Calculated properties

Hf2NiSi3 [Fmmm] / r2SCAN / ⟨ε$_{2}$^inter⟩ (800–2500 nm): 36